Simulation summary

formula, case, method, remark, harmonic free energy of adsorption at 10 Pa (200 °C) [eV], harmonic free energy of adsorption at 10 Pa (300 °C) [eV], harmonic free energy of adsorption at 10 Pa (400 °C) [eV]
AlHF2 adsorbed on Ir(111), -, RPBE//rev-vdW-DF2, the same calculation in rev-vdW-DF2 missed its lab check on binding energies; a bond is so stretched that an adsorbate may be little more than its pieces, -0.69, -0.44, -0.20
cyclo[C(C(CH₂)(CH₃))CHCHC(CH₃)CHCH]/Ru(10-15) adsorption system, -, RPBE//rev-vdW-DF2, the same calculation in rev-vdW-DF2 missed its lab check on binding energies, -0.18, 0.14, 0.45
SiHF3 adsorbed on Si-terminated PtSi(011) (axes b < a < c), -, rev-vdW-DF2, this method missed its lab check on binding energies, 0.88, 1.09, 1.30
AlH2(CH2CHCH2) adsorbed on Al/Co-terminated CoAl(110), -, r2SCAN+rVV10//rev-vdW-DF2, "the same calculation in rev-vdW-DF2 missed its lab check on binding energies; some starts fell apart, so it may be short-lived; the slab's lower magnetic state isn't used", -2.79, -2.54, -2.29
AlI(ads) on Mo(321), -, r2SCAN+rVV10//rev-vdW-DF2, the same calculation in rev-vdW-DF2 missed its lab check on binding energies, -3.45, -3.20, -2.96
SiH₃F adsorbed on the Si-terminated Mo₃Si(110) surface, -, RPBE//rev-vdW-DF2, the same calculation in rev-vdW-DF2 missed its lab check on binding energies, 0.27, 0.53, 0.78
C2H2 adsorbed on Si-terminated tetragonal WSi2(112), -, RPBE//rev-vdW-DF2, the same calculation in rev-vdW-DF2 missed its lab check on binding energies, -0.29, -0.02, 0.24
Rh(acac)(cod) adsorbed on Rh(211), "acac: acetylacetonate, cod: 1,5-cyclooctadiene", rev-vdW-DF2, this method missed its lab check on binding energies, -1.47, -1.14, -0.82
Al/Ir-terminated IrAl(110) surface with adsorbed Al(N(CH₃)₂)2F, -, r2SCAN+rVV10//rev-vdW-DF2, the same calculation in rev-vdW-DF2 missed its lab check on binding energies, -1.63, -1.31, -1.00
SiClI₃ on Ni-terminated delta-Ni₂Si(100) (axes b < a < c), -, RPBE//rev-vdW-DF2, "the same calculation in rev-vdW-DF2 missed its lab check on binding energies; some starts fell apart, so it may be short-lived", 0.82, 1.09, 1.36
adsorbed CH₃CHCH₂ on Al-terminated θ-CuAl₂(001), -, optB88-vdW//rev-vdW-DF2, the same calculation in rev-vdW-DF2 missed its lab check on binding energies, 0.15, 0.41, 0.68
PF3 adsorbed on Co(0001), -, optB88-vdW//rev-vdW-DF2, the same calculation in rev-vdW-DF2 missed its lab check on binding energies, -0.22, 0.03, 0.27
CH₃C(CH₃)NH(ads) on W(110), -, r2SCAN+rVV10//rev-vdW-DF2, the same calculation in rev-vdW-DF2 missed its lab check on binding energies, -1.15, -0.85, -0.57
SiCl₄ adsorbed on the Si-terminated Mo₅Si₃(110) surface, -, optB88-vdW//rev-vdW-DF2, the same calculation in rev-vdW-DF2 missed its lab check on binding energies, 0.66, 0.89, 1.12
CpH adsorbed on Si-terminated MnP-type RhSi(011) (axes b < a < c), -, r2SCAN+rVV10//rev-vdW-DF2, the same calculation in rev-vdW-DF2 missed its lab check on binding energies, -0.57, -0.29, 0.00
ring species CH(SiCl₃)CHCHCHCH adsorbed on hexagonal-phase MoSi₂(10-11) with Si as the outermost layer, -, optB88-vdW//rev-vdW-DF2, the same calculation in rev-vdW-DF2 missed its lab check on binding energies, 0.03, 0.32, 0.62
NO on the mixed cobalt/silicon-terminated CoSi₂ (110) surface, -, RPBE//rev-vdW-DF2, the same calculation in rev-vdW-DF2 missed its lab check on binding energies, -0.59, -0.35, -0.12
C₂H₆ on the Si/Ti-terminated C54 TiSi₂(131) surface (a < b < c setting), -, rev-vdW-DF2, this method missed its lab check on binding energies, 0.47, 0.68, 0.89
Al(N(CH₃)₂)Cl₂ adsorbate on Al₃Ta(110) with Al termination, -, RPBE//rev-vdW-DF2, the same calculation in rev-vdW-DF2 missed its lab check on binding energies, -0.09, 0.20, 0.49
Al(Me-amd)(CH₃)₂/RhAl(110) (Al/Rh termination), "Me-amd: N,N'-dimethylacetamidinate", r2SCAN+rVV10//rev-vdW-DF2, the same calculation in rev-vdW-DF2 missed its lab check on binding energies, -0.19, 0.15, 0.50
SiH₃N(CH₃)₂ on the mixed nickel/silicon-terminated NiSi (111) surface, -, r2SCAN+rVV10//rev-vdW-DF2, "the same calculation in rev-vdW-DF2 missed its lab check on binding energies; some starts fell apart, so it may be short-lived", 0.03, 0.31, 0.58
CH₃NH₂ adsorbed on the Si-terminated NiSi₂(111) surface, -, r2SCAN+rVV10//rev-vdW-DF2, the same calculation in rev-vdW-DF2 missed its lab check on binding energies, -0.01, 0.24, 0.48
cyclo[CH(CH₂CH₃)CH₂CH₂CH₂CH₂] adsorbate on the Al-terminated (100) surface of RuAl, -, rev-vdW-DF2, this method missed its lab check on binding energies, 0.66, 0.92, 1.16
cyclo[CH(CH₂CH₃)CH₂CH₂CH₂CH₂] on Ru/Si-terminated RuSi(110) in the CsCl structure type, -, r2SCAN+rVV10//rev-vdW-DF2, the same calculation in rev-vdW-DF2 missed its lab check on binding energies, 0.38, 0.65, 0.92